Computed values

Tl3InPu2Te6 (C2/m) was studied in r2SCAN+rVV10, where its 6d orbital population per Pu atom (occupied states) equals 2.0, its 5f orbital population per Pu atom (occupied states) equals 5.4, its DOS-weighted average of E − E_VBM over occupied Pu 5f states equals -0.87 eV, its 5s orbital population per Te atom (occupied states) equals 1.7, its DOS-weighted average of E − E_VBM over occupied Te 5s states equals -10.74 eV and its 5p orbital population per Te atom (occupied states) equals 4.3.
BaCu₃As₂ (C2/m, no. 12) was studied in DFT (r2SCAN), where its 5p orbital population per Ba atom (occupied states) equals 6.0, its centroid of the occupied Ba 5p PDOS (E_F = 0) equals -13.67 eV, its 3d orbital population per Cu atom (occupied states) equals 9.8, its centroid of the occupied Cu 3d PDOS (E_F = 0) equals -2.95 eV, its 4s orbital population per As atom (occupied states) equals 1.7 and its centroid of the occupied As 4s PDOS (E_F = 0) equals -11.03 eV.
KNaCoCl₄ (P2₁/m, no. 11) was studied in r2SCAN+U+rVV10, where its 3p orbital population per K atom (occupied states) equals 6.0, its DOS-weighted average of E − E_VBM over occupied K 3p states equals -11.70 eV, its 3d orbital population per Co atom (occupied states) equals 7.2, its DOS-weighted average of E − E_VBM over occupied Co 3d states equals -2.67 eV, its 3p orbital population per Cl atom (occupied states) equals 5.7 and its DOS-weighted average of E − E_VBM over occupied Cl 3p states equals -1.65 eV.
Within DFT (r2SCAN), NiPt₆Ga₂ (C2/m, no. 12) is found to have a 3d orbital population per Ni atom (occupied states) of 8.7, a centroid of the occupied Ni 3d PDOS (E_F = 0) of -2.25 eV, a 5d orbital population per Pt atom (occupied states) of 9.0, a centroid of the occupied Pt 5d PDOS (E_F = 0) of -3.54 eV, a 4s orbital population per Ga atom (occupied states) of 1.2 and a centroid of the occupied Ga 4s PDOS (E_F = 0) of -7.86 eV.
Sc₃MgRu₂ (P4/mmm, no. 123) was studied in DFT (r2SCAN), where its 3d orbital population per Sc atom (occupied states) equals 1.9, its centroid of the occupied Sc 3d PDOS (E_F = 0) equals -1.77 eV, its 4d orbital population per Ru atom (occupied states) equals 7.6 and its centroid of the occupied Ru 4d PDOS (E_F = 0) equals -1.94 eV.
Within DFT (r2SCAN), BaMg₂Hf₂O₇ (I4/mmm, no. 139) is found to have a 5p orbital population per Ba atom (occupied states) of 5.9, a DOS-weighted average of E − E_VBM over occupied Ba 5p states of -11.08 eV, a 5d orbital population per Hf atom (occupied states) of 1.8, a DOS-weighted average of E − E_VBM over occupied Hf 5d states of -3.30 eV, a 2p orbital population per O atom (occupied states) of 5.2 and a DOS-weighted average of E − E_VBM over occupied O 2p states of -2.28 eV.
Ti4BBi2 (I4/m) was studied in DFT (r2SCAN), where its 6p orbital population per Bi atom (occupied states) equals 3.7 and its centroid of the occupied Bi 6p PDOS (E_F = 0) equals -3.03 eV.
Within r2SCAN+rVV10, ZrBi (P4/nmm, no. 129) is found to have a 4d orbital population per Zr atom (occupied states) of 3.1, a centroid of the occupied Zr 4d PDOS (E_F = 0) of -1.84 eV, a 6s orbital population per Bi atom (occupied states) of 1.7, a centroid of the occupied Bi 6s PDOS (E_F = 0) of -11.13 eV, a 6p orbital population per Bi atom (occupied states) of 3.5 and a centroid of the occupied Bi 6p PDOS (E_F = 0) of -2.86 eV.
Within DFT (r2SCAN), BaScMgPt2 (I-4m2) is found to have a 5p orbital population per Ba atom (occupied states) of 6.0, a centroid of the occupied Ba 5p PDOS (E_F = 0) of -13.68 eV, a 3d orbital population per Sc atom (occupied states) of 1.8, a centroid of the occupied Sc 3d PDOS (E_F = 0) of -2.47 eV, a 5d orbital population per Pt atom (occupied states) of 9.3 and a centroid of the occupied Pt 5d PDOS (E_F = 0) of -3.42 eV.
LiInZrS₄ (Imma, no. 74) was studied in DFT (r2SCAN), where its 5s orbital population per In atom (occupied states) equals 0.9, its DOS-weighted average of E − E_VBM over occupied In 5s states equals -5.74 eV, its 5p orbital population per In atom (occupied states) equals 1.5, its 4d orbital population per Zr atom (occupied states) equals 2.4, its 3p orbital population per S atom (occupied states) equals 4.8 and its DOS-weighted average of E − E_VBM over occupied S 3p states equals -1.81 eV.
Within r2SCAN+rVV10, C8H8Br2N4O2Re (C2/c) is found to have a 2p orbital population per N atom (occupied states) of 3.6, a DOS-weighted average of E − E_VBM over occupied N 2p states of -6.53 eV, a 1s orbital population per H atom (occupied states) of 0.6, a DOS-weighted average of E − E_VBM over occupied H 1s states of -7.96 eV, a 4p orbital population per Br atom (occupied states) of 5.4 and a DOS-weighted average of E − E_VBM over occupied Br 4p states of -2.61 eV.
Ba2Co2P2N (C2/m) was studied in DFT (r2SCAN), where its 2p orbital population per N atom (occupied states) equals 4.3 and its centroid of the occupied N 2p PDOS (E_F = 0) equals -4.21 eV.
HfNbNi₁₄ (P4/mmm, no. 123) was studied in DFT (r2SCAN), where its 5d orbital population per Hf atom (occupied states) equals 3.3, its centroid of the occupied Hf 5d PDOS (E_F = 0) equals -3.38 eV, its 4d orbital population per Nb atom (occupied states) equals 4.4, its centroid of the occupied Nb 4d PDOS (E_F = 0) equals -3.46 eV, its 3d orbital population per Ni atom (occupied states) equals 8.8 and its centroid of the occupied Ni 3d PDOS (E_F = 0) equals -2.21 eV.
Within DFT (r2SCAN), TiFe4Ni15 (P4/mmm) is found to have a 3d orbital population per Ti atom (occupied states) of 3.0, a centroid of the occupied Ti 3d PDOS (E_F = 0) of -2.91 eV, a 3d orbital population per Fe atom (occupied states) of 6.6, a centroid of the occupied Fe 3d PDOS (E_F = 0) of -3.86 eV, a 3d orbital population per Ni atom (occupied states) of 8.8 and a centroid of the occupied Ni 3d PDOS (E_F = 0) of -2.45 eV.
Within r2SCAN+U, CaMnO₃ (Imma, no. 74) is found to have a 3d orbital population per Mn atom (occupied states) of 4.8, a DOS-weighted average of E − E_VBM over occupied Mn 3d states of -4.08 eV, a 2p orbital population per O atom (occupied states) of 5.1 and a DOS-weighted average of E − E_VBM over occupied O 2p states of -2.43 eV.
Within DFT (r2SCAN), Mg₂Ir₂Al (P4/mbm, no. 127) is found to have a 5d orbital population per Ir atom (occupied states) of 8.4, a centroid of the occupied Ir 5d PDOS (E_F = 0) of -3.05 eV, a 3p orbital population per Al atom (occupied states) of 2.5 and a centroid of the occupied Al 3p PDOS (E_F = 0) of -3.85 eV.
Within DFT (r2SCAN), NiZr₂Se₄ (C2/m, no. 12) is found to have a 3d orbital population per Ni atom (occupied states) of 8.8, a centroid of the occupied Ni 3d PDOS (E_F = 0) of -2.02 eV, a 4d orbital population per Zr atom (occupied states) of 2.9, a 4p orbital population per Se atom (occupied states) of 4.5 and a centroid of the occupied Se 4p PDOS (E_F = 0) of -4.04 eV.
Within r2SCAN+rVV10, Rb₂KOBr (P4/mmm, no. 123) is found to have a 4p orbital population per Rb atom (occupied states) of 6.0, a DOS-weighted average of E − E_VBM over occupied Rb 4p states of -11.69 eV, a 3p orbital population per K atom (occupied states) of 6.0, a DOS-weighted average of E − E_VBM over occupied K 3p states of -14.40 eV, a 2p orbital population per O atom (occupied states) of 5.4 and a DOS-weighted average of E − E_VBM over occupied O 2p states of -0.62 eV.
CoCrF₅ (Immm, no. 71) was studied in r2SCAN+U, where its 3d orbital population per Co atom (occupied states) equals 7.1, its DOS-weighted average of E − E_VBM over occupied Co 3d states equals -2.53 eV, its 3d orbital population per Cr atom (occupied states) equals 3.8, its DOS-weighted average of E − E_VBM over occupied Cr 3d states equals -2.19 eV, its 2p orbital population per F atom (occupied states) equals 5.7 and its DOS-weighted average of E − E_VBM over occupied F 2p states equals -3.93 eV.
ScNi₂Al₃ (P6/mmm, no. 191) was studied in DFT (r2SCAN), where its 3d orbital population per Sc atom (occupied states) equals 1.8, its centroid of the occupied Sc 3d PDOS (E_F = 0) equals -2.03 eV, its 3d orbital population per Ni atom (occupied states) equals 8.9, its centroid of the occupied Ni 3d PDOS (E_F = 0) equals -2.34 eV, its 3p orbital population per Al atom (occupied states) equals 2.5 and its centroid of the occupied Al 3p PDOS (E_F = 0) equals -3.66 eV.
Within DFT (r2SCAN), PaRh2Pt (P4/mmm) is found to have a 5d orbital population per Pt atom (occupied states) of 8.7 and a centroid of the occupied Pt 5d PDOS (E_F = 0) of -3.74 eV.
Sr2Pd4In3Bi (P-4m2) was studied in DFT (r2SCAN), where its 6s orbital population per Bi atom (occupied states) equals 1.7, its centroid of the occupied Bi 6s PDOS (E_F = 0) equals -11.25 eV, its 6p orbital population per Bi atom (occupied states) equals 3.5 and its centroid of the occupied Bi 6p PDOS (E_F = 0) equals -3.09 eV.
C₇H₁₆ClNO₄ (P2₁, no. 4) was studied in r2SCAN+rVV10, where its 2p orbital population per N atom (occupied states) equals 3.6, its DOS-weighted average of E − E_VBM over occupied N 2p states equals -7.12 eV, its 3p orbital population per Cl atom (occupied states) equals 5.7 and its DOS-weighted average of E − E_VBM over occupied Cl 3p states equals -0.68 eV.
Hf₃RhIr₂Al₃ (P6̄2m, no. 189) was studied in DFT (r2SCAN), where its 3p orbital population per Al atom (occupied states) equals 2.3 and its centroid of the occupied Al 3p PDOS (E_F = 0) equals -3.30 eV.
Within DFT (r2SCAN), EuCo₂Si₂ (I4/mmm, no. 139) is found to have a 5d orbital population per Eu atom (occupied states) of 2.1, a centroid of the occupied Eu 5d PDOS (E_F = 0) of -3.60 eV, a 4f orbital population per Eu atom (occupied states) of 6.7, a centroid of the occupied Eu 4f PDOS (E_F = 0) of -0.45 eV, a 3d orbital population per Co atom (occupied states) of 8.0 and a centroid of the occupied Co 3d PDOS (E_F = 0) of -2.09 eV.
Ca₂PdZn₂ (C2/c, no. 15) was studied in DFT (r2SCAN), where its 4d orbital population per Pd atom (occupied states) equals 9.6, its centroid of the occupied Pd 4d PDOS (E_F = 0) equals -3.02 eV, its 3d orbital population per Zn atom (occupied states) equals 10 and its centroid of the occupied Zn 3d PDOS (E_F = 0) equals -7.42 eV.
Within DFT (r2SCAN), LaNiIr2Al4 (R-3m) is found to have a 5d orbital population per La atom (occupied states) of 2.2, a centroid of the occupied La 5d PDOS (E_F = 0) of -1.86 eV, a 4f orbital population per La atom (occupied states) of 0.1, a centroid of the occupied La 4f PDOS (E_F = 0) of -1.46 eV, a 3d orbital population per Ni atom (occupied states) of 8.9 and a centroid of the occupied Ni 3d PDOS (E_F = 0) of -2.50 eV.
TlAgCeF6 (P-31c) was studied in DFT (r2SCAN), where its 6s orbital population per Tl atom (occupied states) equals 1.9, its DOS-weighted average of E − E_VBM over occupied Tl 6s states equals -2.27 eV, its 6p orbital population per Tl atom (occupied states) equals 0.3, its DOS-weighted average of E − E_VBM over occupied Tl 6p states equals -3.81 eV, its 4d orbital population per Ag atom (occupied states) equals 9.9 and its DOS-weighted average of E − E_VBM over occupied Ag 4d states equals -0.63 eV.
La₆ZnGa₃ (P2₁/m, no. 11) was studied in DFT (r2SCAN), where its 5d orbital population per La atom (occupied states) equals 2.3, its centroid of the occupied La 5d PDOS (E_F = 0) equals -1.50 eV, its 4f orbital population per La atom (occupied states) equals 0.2, its centroid of the occupied La 4f PDOS (E_F = 0) equals -0.92 eV, its 3d orbital population per Zn atom (occupied states) equals 9.9 and its centroid of the occupied Zn 3d PDOS (E_F = 0) equals -7.11 eV.
Within r2SCAN+rVV10, Cs4YI7 (C2/m) is found to have a 5p orbital population per Cs atom (occupied states) of 6.0, a DOS-weighted average of E − E_VBM over occupied Cs 5p states of -7.40 eV, a 4d orbital population per Y atom (occupied states) of 1.8, a 5p orbital population per I atom (occupied states) of 5.6 and a DOS-weighted average of E − E_VBM over occupied I 5p states of -1.17 eV.
Within DFT (r2SCAN), La2CuGaAl6 (P4mm) is found to have a 5d orbital population per La atom (occupied states) of 2.3, a centroid of the occupied La 5d PDOS (E_F = 0) of -2.48 eV, a 4f orbital population per La atom (occupied states) of 0.2, a centroid of the occupied La 4f PDOS (E_F = 0) of -1.68 eV, a 3d orbital population per Cu atom (occupied states) of 9.7 and a centroid of the occupied Cu 3d PDOS (E_F = 0) of -3.78 eV.
Within r2SCAN+rVV10, Tl4AlF7 (C2/m) is found to have a 2p orbital population per F atom (occupied states) of 5.6 and a DOS-weighted average of E − E_VBM over occupied F 2p states of -3.36 eV.